DFT results

| Formula | Case | Method | Remark | Result |
|---|---|---|---|---|
| hydroxylated (101) face of α-cristobalite (SiO2) bearing 4.9 Q³ silanols per nm² | etch step (*CH2)Si(CH3)3 + HF(g) → *CH3 + SiF(CH3)3(g) (HF breaking the last Si-C back bond), 1.63 nm² cell | HSE06-D3(BJ)//r2SCAN+rVV10 | r2SCAN+rVV10 missed its lab check on barriers | activation barrier relative to the adsorbed reactants 1.53 eV; barrier height relative to the separated reactants 0.91 eV; activation energy of the reverse reaction starting from the adsorbed products 2.66 eV |
| Si(100)-(2×1), with one F on each dimer atom | etch step (*Si)2(*SiF)SiF → the surface without it + SiF2(g) (SiF2 leaving, with its neighbour's F; doped with P; P in place of a subsurface Si, two bonds from the site), 1.18 nm² cell | RPBE//r2SCAN+rVV10 | r2SCAN+rVV10 missed its lab check on barriers; a state is metallic, and so sensitive to the k-mesh; for the first to leave a perfect terrace; for very heavy doping, and the dopant's effect is uncertain by about 0.1 eV; the saddle may be that of another motion | ΔE‡ 3.31 eV; reverse barrier from an intermediate 0.85 eV; overall Ea (max. rise from any state to a later one, incl. desorption) 3.31 eV |